Computed values

Crystal & Case & Theory & Result \\
\hline
gas-phase protolysis Pt(CH3)3Cp + HCOOH → Pt(HCOO)(CH3)3 + CpH & - & ωB97X-D3(BJ) & Pt–C bond distance (reacting bond, first reactant) 2.32 angstrom; Mayer bond order in reactant 1 of the Pt–C bond involved in the reaction 1.37; Hirshfeld atomic charge on platinum in reactant 1 0.49 e; length of the reacting H–O bond in the second reactant 0.97 angstrom; BO_Mayer(H–O) of the reacting bond in reactant 2 0.95 \\
the reactant complex of the gas-phase insertion Pt(CH3)2(CO)2 + SiCl2 → Pt(SiCl2CH3)(CH3)(CO)2 & singlet & ωB97X-D3(BJ) & Pt–C separation for the bond that undergoes scission in the reaction 2.08 angstrom; Mayer bond order of the Pt–C bond broken in the reaction 0.90; d(Pt–Si) for the bond formed by the reaction 2.56 angstrom; Pt-Si Mayer bond order (bond formed by the reaction) 0.54; d(Si–C) for the bond formed by the reaction 3.37 angstrom; Si-C Mayer bond order (bond formed by the reaction) 0.03 \\